1. Ag₃SO₄F [P-43m, cubic], uniaxially strained by -2% along [110]: r2SCAN meta-GGA strain energy per atom 0.409 meV atom⁻¹, σ (uniaxial, tension positive) -0.479 GPa
2. AlBN₂ [Cm, monoclinic], +1% (010) biaxial strain, out-of-plane dimension fixed: rev-vdW-DF2 strain energy per atom 2.610 meV atom⁻¹, mean in-plane stress (negative in compression) 4.856 GPa
3. MgZnO₂ [Cmmm, orthorhombic], +0.5% (001) biaxial strain: rigid-ion Morse (force field) strain energy per atom 0.179 meV atom⁻¹, mean in-plane stress (negative in compression) 0.483 GPa
4. MoNiAl₂ [Fm-3m, cubic], +2% (001) biaxial strain: HSE03 (remark: doubtful) strain energy per atom 8.477 meV atom⁻¹
5. HfSn₃S₃Se₅ [P3m1, trigonal], uniaxially strained by +1% along [11-20]: rVV10 strain energy per atom 0.725 meV atom⁻¹, σ (uniaxial, tension positive) 0.903 GPa
6. AgAlSnS₄ [I-4, tetragonal], +0.8% (001) biaxial strain: PET-OMat-S (machine-learned potential) strain energy per atom 0.338 meV atom⁻¹, mean in-plane stress (negative in compression) 0.279 GPa
7. LaInF6 [Fm-3m], +2% biaxial strain in the (001) plane, other dimensions held: DFT (PBEsol) strain energy per atom 10.19 meV atom⁻¹, mean in-plane stress (negative in compression) 3.646 GPa
8. Ga₅Al₂As₄Sb₃ [R3m, rhombohedral], -1.5% (10-10) biaxial strain, out-of-plane dimension fixed: r2SCAN meta-GGA strain energy per atom 5.729 meV atom⁻¹, mean in-plane stress (negative in compression) -2.502 GPa
9. Ge₃Si₇ [R3m, rhombohedral], +1.5% (0001) biaxial strain, out-of-plane dimension fixed: r2SCAN meta-GGA strain energy per atom 6.568 meV atom⁻¹, mean in-plane stress (negative in compression) 3.252 GPa
10. Bi₃AsSe₆ [R3m, rhombohedral], -1% (0001) biaxial strain: r²SCAN+D3(BJ) strain energy per atom 1.651 meV atom⁻¹, mean in-plane stress (negative in compression) -0.978 GPa
11. Pb₃SnSeTe₃ [P4/mmm, tetragonal], +2% (001) biaxial strain: optB88-vdW strain energy per atom 9.244 meV atom⁻¹, mean in-plane stress (negative in compression) 2.022 GPa
12. Cd4SSeTe2 [R3m], +1% biaxial strain in the (0001) plane: PET-MAD-S 1.6 (machine-learned potential) strain energy per atom 1.426 meV atom⁻¹, mean in-plane stress (negative in compression) 0.732 GPa